PBEsol on HSE06 geometries gives a N_{O} center in cubic magnesium oxide MgO [Fm-3m, no. 225] (spin-1/2 defect with charge 0 in a roughly D3d configuration) a total spin population on the Mg atoms of 0.06 electrons, a total spin population on the N atoms of 0.69 electrons and a total spin population on the O atoms of 0.24 electrons.